First-principles data

We ran r2SCAN ΔSCF on r2SCAN+rVV10 geometries on a surface Al atom (bonded to 5 O, and to O of the adsorbate; 0.2 Å below the adsorbate-free surface's top heavy atom) beside intact adsorbed MeOH on clean α-Al2O3(1-102) (coverage 0.82 per nm²) and found that its Al 2p3/2 BE shift from the substrate signal is 0.10 eV, its initial-state component of the Al 2p3/2 binding energy shift with respect to the substrate line is -0.13 eV and its final-state term of ΔE_B(Al 2p3/2) relative to the substrate peak is 0.23 eV.